Calculated properties

- Pd2AuCu3 (space group P4/mmm), (110) surface, 4.3 Å film: SOGGA theoretical electronic band gap 0.00 eV
- trigonal Cd2 Mg1 Se3(10-10) surface (space group P-3m1), 10.3 Å thick film: DFT-r2SCAN theoretical electronic band gap 0.74 eV
- Hf4Mn3Ir (space group Pmmm): vdW-DF-cx theoretical electronic band gap 0.00 eV
- triclinic Cr1 F6 Ge2 (space group P-1), isolated sheet, 1L nanosheet: rVV10 theoretical electronic band gap 1.00 eV
- monoclinic Au1 Cd1 K1 S2(010) surface (space group P2/c), 5.3 Å thick film: DFT-HSE06 theoretical electronic band gap 2.98 eV
- fluorite-type PtSn2 (space group Fm-3m), (311) surface, 5.8 Å film: r2SCAN+rVV10 theoretical electronic band gap 0.00 eV
- monoclinic Ag8 Sc1 Zn2(110) surface (space group C2/m), 11.9 Å thick film: HSEsol theoretical electronic band gap 0.00 eV
- Ca2 Mg4 Zn1, (0001)-cut slab, about 15 Å thick, orientation given in the ordered crystal's axes, with lithium in place of the outermost magnesium: MS0 theoretical electronic band gap 0.00 eV